DFT results

| Compound | System | Functional | Conduction band minimum below the vacuum level [eV] |
|---|---|---|---|
| stannic selenide | two-dimensional structure | revPBE | 5.2 |
| SnPt3S2Se6 | two-dimensional structure, uniaxially strained by -1.6% along a shortest lattice vector | GGA-PBE | 4.5 |
| WSeTe | two-dimensional structure | PW91 | 3.6 |
| SnZrSSe3 | two-dimensional structure | HSE06 | 5.9 |
| platinum ditelluride | two-dimensional structure | GGA-PBE | 3.3 |
| CdSnBr6 | two-dimensional structure | LDA+U | 5.1 |
| silicon monophosphide | two-dimensional structure, lattice parameters set to GeP values | PBE0@PBE | 3.4 |
| H2MnO2 | two-dimensional structure, -1% in-plane biaxial strain | PW91 | 1.1 |